First-principles data

When Mn2PdAuSb2 (space group P-4m2) is calculated with HSE06, the average DOS within approximately ±0.2 eV of the Fermi level is 0.177 states/eV per atom, the spin polarization P close to the Fermi level is 53.91 % and the largest single-site spin moment (m_max) is 4.408 μ_B.

When ScHfAu₄Si₂ (space group Amm2) (-1.6% biaxial strain in the (001) plane) is calculated with r²SCAN, the average DOS within approximately ±0.2 eV of the Fermi level is 0.245 states/eV per atom, the ΔE vs. the undeformed cell is 7.258 meV per atom and the ⟨σ∥⟩ (tension positive) is -4.224 GPa.

When SrRuN3 (space group Cmcm) is calculated with HSE06, the average DOS within approximately ±0.2 eV of the Fermi level is 0.305 states/eV per atom.

When Au3Ag (space group I4/mmm) is calculated with r2SCAN+SOC, the average DOS within approximately ±0.2 eV of the Fermi level is 0.268 states/eV per atom and the Fermi velocity averaged over the Fermi surface is 12.21 10⁵ m/s.

When ZrGaMg₂ (space group I4/mmm) (on the lattice of ZrGaAl2) is calculated with r²SCAN, the average DOS within approximately ±0.2 eV of the Fermi level is 0.843 states/eV per atom and the Fermi velocity averaged over the Fermi surface is 3.881 10⁵ m/s.

We ran AM05 on δ-Al₃Ni₂ (space group P3̄m1) (+0.75% shear strain between [1-100] and [0001]) and found that its average DOS within approximately ±0.2 eV of the Fermi level is 0.259 states/eV per atom, its ΔE vs. the undeformed cell is 0.214 meV per atom and its shear component of the stress tensor is 0.690 GPa.

When TaCrGe (space group P6̄2m) is calculated with LDA, the average DOS within approximately ±0.2 eV of the Fermi level is 0.563 states/eV per atom.

We ran PBEsol on InSe (space group I4/mmm) (-1% biaxial strain in the (110) plane) and found that its average DOS within approximately ±0.2 eV of the Fermi level is 0.153 states/eV per atom, its Fermi velocity averaged over the Fermi surface is 5.227 10⁵ m/s, its ΔE vs. the undeformed cell is 2.294 meV per atom and its ⟨σ∥⟩ (tension positive) is -1.545 GPa.

When Cu₂Te (copper(I) telluride) (space group Cmcm) (-2% biaxial strain in the (010) plane) is calculated with rVV10, the average DOS within approximately ±0.2 eV of the Fermi level is 0.488 states/eV per atom, the ΔE vs. the undeformed cell is 1.169 meV per atom and the ⟨σ∥⟩ (tension positive) is -0.321 GPa.

When InAl2N2Sb (space group P3m1) is calculated with MS1, the average DOS within approximately ±0.2 eV of the Fermi level is 0.194 states/eV per atom.

We ran LAK on Ga₄As₃N (space group Pm3̄m) (remark: doubtful) and found that its average DOS within approximately ±0.2 eV of the Fermi level is 0.468 states/eV per atom.

We ran WC on USn (space group R3̄m) and found that its average DOS within approximately ±0.2 eV of the Fermi level is 2.199 states/eV per atom, its Fermi velocity averaged over the Fermi surface is 2.387 10⁵ m/s, its spin polarization P close to the Fermi level is 55.18 % and its largest single-site spin moment (m_max) is 1.703 μ_B.

We ran r²SCAN on Ga₂AlN₂Sb (space group Imm2) and found that its average DOS within approximately ±0.2 eV of the Fermi level is 0.180 states/eV per atom.

When Ni2CuIn2 (space group P-3m1) (+3% biaxial strain in the (0001) plane) is calculated with PBEsol, the average DOS within approximately ±0.2 eV of the Fermi level is 0.580 states/eV per atom, the ΔE vs. the undeformed cell is 17.57 meV per atom and the ⟨σ∥⟩ (tension positive) is 5.955 GPa.

When Nb₂Fe₃Mo (space group R3̄m) is calculated with r2SCAN+rVV10, the average DOS within approximately ±0.2 eV of the Fermi level is 1.240 states/eV per atom.

We ran r²SCAN on Mn₅Pt₂PdNi₂ (space group P4/mmm) and found that its average DOS within approximately ±0.2 eV of the Fermi level is 0.329 states/eV per atom, its spin polarization P close to the Fermi level is -17.01 % and its largest single-site spin moment (m_max) is 4.014 μ_B.

When CrMoRu₆ (space group P6̄m2) is calculated with HSE06, the average DOS within approximately ±0.2 eV of the Fermi level is 0.854 states/eV per atom.

When Ir₃Ga (space group Fm3̄m) is calculated with PBEsol+SOC, the average DOS within approximately ±0.2 eV of the Fermi level is 1.659 states/eV per atom and the largest single-site spin moment (m_max) is 0.028 μ_B.

We ran r²SCAN on Sc₅Ag₄Zn (space group P4/mmm) (-4.5% uniaxial strain along [110]) and found that its average DOS within approximately ±0.2 eV of the Fermi level is 0.730 states/eV per atom and its uniaxial stress (+ tensile, − compressive) is -4.327 GPa.

We ran PBEsol+SOC on AmOCl (americium oxychloride) (space group P4/nmm) (+2.25% uniaxial strain along [110]) (remark: doubtful) and found that its average DOS within approximately ±0.2 eV of the Fermi level is 1.548 states/eV per atom.

When tetragonal yttrium dicarbide (space group I4/mmm) (+1% uniaxial strain along [110]) is calculated with LDA, the average DOS within approximately ±0.2 eV of the Fermi level is 0.239 states/eV per atom, the Fermi velocity averaged over the Fermi surface is 9.878 10⁵ m/s, the ΔE vs. the undeformed cell is 0.901 meV per atom and the uniaxial stress (+ tensile, − compressive) is 2.289 GPa.

We ran PBEsol on ordered Sr₀.₅Ca₁.₅Ge₃ (space group Pm) and found that its average DOS within approximately ±0.2 eV of the Fermi level is 0.245 states/eV per atom.

We ran PBEsol on AgInSn (space group C2/m) (+2% uniaxial strain along [001]) and found that its average DOS within approximately ±0.2 eV of the Fermi level is 0.451 states/eV per atom.

When MoNi₇ (space group P6̄m2) is calculated with HSE12s, the average DOS within approximately ±0.2 eV of the Fermi level is 0.589 states/eV per atom.

We ran OFR2 on BaZrAs₂ (space group P6₃/mmc) and found that its average DOS within approximately ±0.2 eV of the Fermi level is 0.178 states/eV per atom.

When Ni₂S₃ (nickel(III) sulfide) (space group R3̄m) (at 4.5 GPa) is calculated with LDA, the average DOS within approximately ±0.2 eV of the Fermi level is 0.385 states/eV per atom.

We ran HSE06 on SnZrMoS₆ (space group P3m1) and found that its average DOS within approximately ±0.2 eV of the Fermi level is 0.167 states/eV per atom.

When Zr₆Ge₂N (space group P3̄1m) (+1% biaxial strain in the (11-20) plane) is calculated with r²SCAN, the average DOS within approximately ±0.2 eV of the Fermi level is 0.748 states/eV per atom, the ΔE vs. the undeformed cell is 1.673 meV per atom and the ⟨σ∥⟩ (tension positive) is 1.408 GPa.

We ran rVV10 on TiVS2Se2 (space group P-3m1) (on the lattice of HfVS2Se2) and found that its average DOS within approximately ±0.2 eV of the Fermi level is 0.486 states/eV per atom, its spin polarization P close to the Fermi level is 49.78 %, its largest single-site spin moment (m_max) is 1.160 μ_B, its MAE per unit volume (positive for easy-axis anisotropy) is -0.453 MJ/m³ and its orbital moment m_orb of the most strongly magnetic element is -0.015 μ_B.

When Pb₂Ge₃C (space group Cm) is calculated with LAK, the average DOS within approximately ±0.2 eV of the Fermi level is 0.111 states/eV per atom.

When InAsS₂ (space group R3̄m) is calculated with PBEsol, the average DOS within approximately ±0.2 eV of the Fermi level is 0.189 states/eV per atom and the Fermi velocity averaged over the Fermi surface is 8.011 10⁵ m/s.

When Ca2TcO4 (space group I4/mmm) is calculated with r²SCAN, the average DOS within approximately ±0.2 eV of the Fermi level is 0.284 states/eV per atom.